Calculated properties

formula & symmetry & system & method & remark & result & measured \\
\hline
Zr3Au2Cd & P4/mmm & - & HSE06 & - & frequency of the lowest Γ-point optical mode (negative values denote imaginary frequencies) 57.65 1/cm & - \\
AlCuTa$_2$ & I4/mmm, #139 & - & LDA & - & frequency of the lowest Γ-point optical mode (negative values denote imaginary frequencies) 117.3 1/cm & - \\
AsClS & P2$_1$/m, #11 & - & rVV10 & - & average volume per atom 23.7 A^3/atom & - \\
Al$_5$Bi$_2$PSb$_2$ & R3m, #160 & (0001) in-plane biaxial strain of +1.6% & PET-OMat-S (machine-learned potential) & - & strain energy E$_s$ 4.887 meV atom⁻¹; direction-averaged in-plane stress σ$_{ip}$ (positive for tension) 1.597 GPa & - \\
AcInSe2 & R-3m & - & PET-OMat-S (machine-learned potential) & without LO-TO splitting & highest Γ-point phonon frequency 132 1/cm & - \\
Hf2GaSb3 & P-4m2 & at 1.5 GPa & PET-MAD-S 1.6 (machine-learned potential) & - & frequency of the lowest Γ-point optical mode (negative values denote imaginary frequencies) 70.08 1/cm & - \\
YAgSeS & P3m1 & -1% biaxial strain in the (0001) plane & MS-B86bl & - & strain energy E$_s$ 1.722 meV atom⁻¹; direction-averaged in-plane stress σ$_{ip}$ (positive for tension) -1.013 GPa & - \\
AuBr$_3$Cs$_3$Rb & Amm2, #38 & - & r2SCAN+D4 & - & hole conductivity effective mass (directional harmonic mean) 3.356 mₑ; frequency of the highest optical mode at Γ in the computed cell 87.53 1/cm; ΔH$_{mix}$ relative to Cs$_4$AuBr$_3$ (Cmmm) and Rb$_4$AuBr$_3$ (Cmmm) 4.311 meV atom⁻¹ & - \\
Cd$_2$MgS$_2$Te & P3m1, #156 & 6 GPa & HSE06 & without LO-TO splitting & highest Γ-point phonon frequency 342 1/cm & - \\
rock-salt yttrium nitride & - & - & GW (G0W0 from HSE06) & - & calculated E$_{gap}$ 1.15 eV & band gap 1.5 eV \\
FeGaIrSc & F-43m, #216 & - & MACE-MPA-0 (machine-learned potential) & - & average volume per atom 14.8 A^3/atom & - \\
Be$_3$CdSeTe$_3$ & Amm2, #38 & - & r2SCAN & - & conduction-band effective mass 0.22 mₑ & - \\
Cs2Rb2HFBr2 & P2/m, #10 & - & PBEsol & - & Debye temperature from elastic constants 136.4 K & - \\
WSe3 & Im-3 & - & PET-OMAD-S (machine-learned potential) & - & frequency of the lowest Γ-point optical mode (negative values denote imaginary frequencies) 62.64 1/cm & - \\
ILaNa$_2$O$_6$ & R-3, #148 & (11-20) in-plane biaxial strain of +2% & MACE-MPA-0 (machine-learned potential) & - & average volume per atom 14.6 A^3/atom & - \\
AsIrO$_4$ & I4$_1$md, #109 & - & PBEsol+SOC & - & calculated E$_{gap}$ 0.00 eV & - \\